Ru(Me-amd)2(CO)2 adsorbed on Ru(0001) precovered with 5.7 CO per nm², 1.59 nm² cell, Me-amd: N,N'-dimethylacetamidinate / optB88-vdW//rev-vdW-DF2 (remark: the same calculation in rev-vdW-DF2 missed its lab check on clean surfaces) / adsorption energy ΔE$_{ads}$ (exothermic negative): -4.28 eV / change in adsorption energy relative to the clean surface (positive = weaker binding): 0.33 eV
c-boron arsenide, Cl on the As site (ClAs), defects of charge +2 at 1 × 10²⁰ cm⁻³, no scattering by free electrons or holes / r2SCAN + T-matrix and Boltzmann transport (remark: this method missed its lab check on dopants that give free carriers; rough, as an atom is too loosely held to be harmonic) / lattice thermal conductivity at room temperature with defect scattering from the mass difference only: 282 W/m-K / lattice thermal conductivity κ$_L$ at room temperature including only the force-constant perturbation of the defect: 86.8 W/m-K
a-In-Zn-O (cation ratio In:Zn = 1:5), O atom (neighbours Zn at 1.94 Å (which has 4 O), Zn at 1.99 Å (4 O), Zn at 2.10 Å (5 O), In at 2.15 Å (6 O); 3.1 Å from the defect) at an O vacancy (charge +2; the missing O was bonded to 4 Zn; nearest metals Zn at 2.2 Å, Zn at 2.2 Å, Zn at 2.3 Å, Zn at 2.6 Å and In at 2.9 Å) / r²SCAN (remark: such values missed their lab check; a learned potential made the glass) / ¹⁷O C_Q: 2.26 MHz / η$_Q$: 0.61
wurtzite aluminum nitride, S–Ga defect pair (SN–GaAl), charge -1, atom: Al with 3 N at 1.85 to 1.86 Å and 1 S at 2.21 Å, 2.2 Å from the defect / HSE06 ΔSCF on r2SCAN geometries (remark: such values missed their lab check, which had only other elements) / ΔE$_B$(Al 2p) relative to the perfect crystal: -0.15 eV
vitreous ZrSiO$_4$, one Kr atom, at one cell's bottleneck, in a ring of 1 Zr, 6 Si and 7 O atoms, centred 1.67 Å from the nearest atom of the undisturbed glass, closest contact Kr to O 2.67 Å / r2SCAN+rVV10 (remark: not checked against measurements; a learned potential made the glass) / activation energy of permeability (peak of the lowest-barrier path across the glass, gas-phase reference): 3.05 eV / migration energy E$_m$ (deepest site to the peak of the lowest-barrier path across the glass): 3.11 eV / zero-point contribution to the permeation barrier: 0.02 eV
amorphous InGaZnO$_4$ quenched at 270 K/ps, H atom (neighbours Zn at 1.69 Å (which has 4 O), In at 1.94 Å (5 O); nearest O at 2.39 and 2.48 Å) at an O vacancy with one H 3.0 Å away (charge 0; as H on metal; the missing O was bonded to 1 In, 1 Ga and 1 Zn; the metals nearest to the vacant site are Zn at 1.7 Å, In at 2.1 Å, Ga at 2.5 Å, Zn at 3.2 Å and Zn at 3.5 Å) / r²SCAN (remark: a learned potential made the glass; this form is never the stable one in HSE06) / s-orbital spin population in the atom's PAW sphere: 0.003 electrons
dimolybdenum nitride in I4$_1$/amd, #141, Li hopping between interstitial positions / PBEsol on r2SCAN geometries (remark: not checked against measurements; the host's order may not be its lowest; the perfect host can distort, which makes this less sure) / E$_m$ (3D): 0.04 eV / highest saddle-point energy along the Li diffusion path relative to bulk Li: 3.37 eV
bare Pt(111), ordered monolayer of the carboxylic acid C13H26O2 (R-COOH → RCOO* + ½ H2, R = dodecyl) / BEEF-vdW on rev-vdW-DF2 geometries (remark: not checked against measurements; a small difference, which magnifies errors) / incremental reaction energy per added molecule (3.75 → 4.28 nm⁻², negative if exothermic): -0.7 eV / incremental reaction energy per added molecule (4.28 → 5.00 nm⁻², negative if exothermic): 0.5 eV